Calculated properties

With DFT-PBEsol, we obtain for Ti4Ge2Ni3Si3 (No. 5) an average nearest-neighbor distance around Si (CN = 10) of 2.636 Å and an average nearest-neighbor distance around Ni (CN = 10) of 2.611 Å.